DFT results

lone CO molecule on substrate-free graphene with a C6 ring vacancy whose 6 perimeter carbon sites are occupied by nitrogen, chemisorbed; r2SCAN+rVV10 (remark: one such state, which may not be the lowest); distance of its centre of mass from the sheet's mid-plane: 0.52 Å; lateral distance of its centre of mass from the defect's centre: 0.97 Å; angle between the line from the molecule's O to its C and the normal that points away from the sheet: 109 degrees; Bader charge of the molecule: 0.58 e; shortest distance from the molecule's C to the sheet's N: 1.51 Å; O-C bond length in the molecule: 1.188 Å